Simulation summary

Compound & System & Functional & Remark & ⁶⁷Zn quadrupolar coupling constant C_Q [MHz] \\
\hline
a-GaZnO (Ga:Zn = 1:5) & Zn atom (bonded to 4 O; 2.94 Å from the defect) at interstitial H (charge -1; as a hydroxyl; nearest metals Zn at 2.4 Å, Ga at 2.4 Å, Zn at 2.5 Å, Zn at 2.7 Å and Zn at 2.7 Å) & HSE06 on r²SCAN geometries & such values missed their lab check; a learned potential made the glass; metals trap two of the electrons, and in HSE06 such forms are almost never as stable as charge +1; includes a lasting rearrangement of the glass & 32.2 \\